{"compound": "diffusion of the pair of substitutional S and a vacancy on Ni sites along the (011) twin boundary in MnP-type NiSi", "method": "PBEsol", "remark": "not checked against measurements", "E_segr vs the same defect in bulk NiSi (<0 = bound) [eV]": -0.70}